Computed values

| Crystal | Space group | Case | Functional | Result | experiment |
|---|---|---|---|---|---|
| In₄NP₂As | R3m | - | PBE | a-axis lattice constant 4.094 Å; cell length c 40.47 Å | - |
| Sn₂NBr | - | isolated sheet | PBE | a-axis lattice constant 3.682 Å; b lattice parameter 4.742 Å; avg. NN distance rNN 2.386 Å; distance between the outermost atomic planes 8.630 Å; avg. NN distance (Sn) 2.229 Å | - |
| phenacite-type Ge₃N₄ | - | - | PBE | a-axis lattice constant 8.127 Å; cell length c 3.113 Å; D_calc 5.108 g/cm3; avg. NN distance rNN 1.853 Å; average bond length from Ge to its 4 closest atoms 1.857 Å | a = 8.028, c = 3.077 Å (β); Ge3N4 (rhombohedral, R-3): density = 5.25 g/cm³ (pycnometry) |
| SnSi₃ | Fmm2 | - | r2SCAN | a-axis lattice constant 4.027 Å; b lattice parameter 9.646 Å; cell length c 10.18 Å; D_calc 3.408 g/cm3; avg. NN distance rNN 2.420 Å; average bond length from Sn to its 4 closest atoms 2.591 Å | - |
| Ge3Si | C2/m | P substituting for Si, 1 in 12 | r2SCAN | a-axis lattice constant 13.13 Å; b lattice parameter 3.991 Å; cell length c 6.857 Å; ⟨d⟩ from the doped site to its 4 NNs 2.403 Å; per-atom volume change ΔV/V0 0.235 % | - |
| HfZrGeTiO₈ | I4̄ | - | PBEsol | a-axis lattice constant 4.902 Å; cell length c 10.44 Å | - |
| WMoSe₄ | Pmma | iodine substitutional on selenium (I_Se) (next to 2 Mo and 1 W), 1 in 16 | r2SCAN+D3(BJ) | a-axis lattice constant 13.16 Å; b lattice parameter 3.315 Å; cell length c 5.739 Å; ⟨d⟩ from the doped site to its 3 NNs 2.785 Å; per-atom volume change ΔV/V0 1.714 % | - |
| CoNi₂Al₃ | P3̄m1 | - | PBEsol | a-axis lattice constant 4.032 Å; cell length c 4.940 Å | - |
| spinel Co₃S₄ | - | aluminum substitutional on cobalt (Al_Co) (4-fold site), 16.7% Al | PBEsol | a-axis lattice constant 9.346 Å; ⟨d⟩ from the doped site to its 4 NNs 2.255 Å; per-atom volume change ΔV/V0 6.622 % | - |
| AgAlS₂ | P3m1 | phosphorus substitutional on sulfur (P_S) (6-fold site), 5.56% P | PBEsol | a-axis lattice constant 3.498 Å; cell length c 6.787 Å; ⟨d⟩ from the doped site to its 6 NNs 2.472 Å; per-atom volume change ΔV/V0 0.405 % | - |
| VMoN₂ | P6₃/mmc | cobalt substitutional on vanadium (Co_V), 1 in 8 | PBE | a-axis lattice constant 2.799 Å; cell length c 11.02 Å; ⟨d⟩ from the doped site to its 6 NNs 2.121 Å; per-atom volume change ΔV/V0 0.271 % | - |
| CdSnPSb | R3m | sulfur substitutional on phosphorus (S_P), 1 in 7 | PBEsol | a-axis lattice constant 4.360 Å; cell length c 21.48 Å; ⟨d⟩ from the doped site to its 4 NNs 2.620 Å; per-atom volume change ΔV/V0 0.574 % | - |